Compound & Theory & Remark & Relative energy of substitutional B, referenced to the most stable B state there [eV] & Relative energy of interstitial B, referenced to the most stable B state there [eV] \\
\hline
diffusion of B atoms along the Σ5 (310) symmetric tilt grain boundary ([001] tilt axis) in bcc W & RPBE & the same calculation in r2SCAN missed its lab check & 2.66 & 0.00 \\